{"compound": "rhombohedral HfTa2W4", "space_group": "R-3m, no. 166", "system": "NM calculation", "method": "r2SCAN meta-GGA", "ρ_calc [g/cm^3]": 17.73, "atomization energy per atom [eV/atom]": 7.76, "total density of states (TDOS) at E_F [per eV per atom]": 0.79}
{"compound": "orthorhombic FeCo2Rh3", "space_group": "Cmmm, no. 65", "method": "r2SCAN meta-GGA", "ρ_calc [g/cm^3]": 10.18, "energy relative to competing phases [meV atom⁻¹]": 19, "atomization energy per atom [eV/atom]": 5.15, "total density of states (TDOS) at E_F [per eV per atom]": 0.67}
{"compound": "YNiCoO4", "space_group": "P21/m", "method": "r2SCAN+U", "ρ_calc [g/cm^3]": 5.94, "energy relative to competing phases [meV atom⁻¹]": 38}
{"compound": "monoclinic NaSr2TcO6", "space_group": "P2_1/c, no. 14", "method": "r2SCAN meta-GGA", "ρ_calc [g/cm^3]": 4.88, "energy relative to competing phases [meV atom⁻¹]": -41, "atomization energy per atom [eV/atom]": 5.13}
{"compound": "pyrite-type MgTe2", "method": "r2SCAN+rVV10", "ρ_calc [g/cm^3]": 5.31, "atomization energy per atom [eV/atom]": 2.99}
{"compound": "Zr2Mn3Al", "space_group": "R-3m", "method": "r2SCAN meta-GGA", "ρ_calc [g/cm^3]": 6.11, "energy relative to competing phases [meV atom⁻¹]": 23, "atomization energy per atom [eV/atom]": 4.40, "total density of states (TDOS) at E_F [per eV per atom]": 0.75}
{"compound": "trigonal TiV2Pd9", "space_group": "P-3m1, no. 164", "method": "r2SCAN meta-GGA", "ρ_calc [g/cm^3]": 10.44, "energy relative to competing phases [meV atom⁻¹]": 4, "atomization energy per atom [eV/atom]": 4.64, "total density of states (TDOS) at E_F [per eV per atom]": 0.57}
{"compound": "monoclinic Te4S2", "space_group": "C2/m, no. 12", "method": "r2SCAN+rVV10", "ρ_calc [g/cm^3]": 5.01, "energy relative to competing phases [meV atom⁻¹]": 73, "atomization energy per atom [eV/atom]": 2.62}
{"compound": "trigonal CuInO", "space_group": "P3, no. 143", "method": "r2SCAN meta-GGA", "ρ_calc [g/cm^3]": 7.82, "energy relative to competing phases [meV atom⁻¹]": 60, "atomization energy per atom [eV/atom]": 4.03, "total density of states (TDOS) at E_F [per eV per atom]": 0.13}
{"compound": "monoclinic Co3MnSe4", "space_group": "P2/m, no. 10", "method": "r2SCAN+rVV10", "ρ_calc [g/cm^3]": 6.95, "energy relative to competing phases [meV atom⁻¹]": 84, "atomization energy per atom [eV/atom]": 4.03, "total density of states (TDOS) at E_F [per eV per atom]": 0.24}
{"compound": "cubic LuRu2Sb", "space_group": "Fm-3m, no. 225", "method": "r2SCAN meta-GGA", "ρ_calc [g/cm^3]": 12.26, "atomization energy per atom [eV/atom]": 5.40, "total density of states (TDOS) at E_F [per eV per atom]": 0.051}
{"compound": "orthorhombic TlFeO(CO3)", "space_group": "Pbcm, no. 57", "method": "r2SCAN+U", "ρ_calc [g/cm^3]": 5.80, "energy relative to competing phases [meV atom⁻¹]": 68}